DFT results

At the MACE-MPA-0 (machine-learned potential) level, orthorhombic zinc metatitanate (Cmc2₁) shows a formation energy per atom of -2.47 eV atom⁻¹. When ZnTiO3 (R-3) is measured, the formation enthalpy is -309.1 kcal/mol, or -2.681 eV/atom (298 K).